DFT results

Q: What does PBE give for orthorhombic Fe₂RbTe₃ (Cmcm)?
A: The density is 4.96 g/cm³, the energy above competing phases is 14 meV/atom and the cohesive energy is 3.33 eV/atom.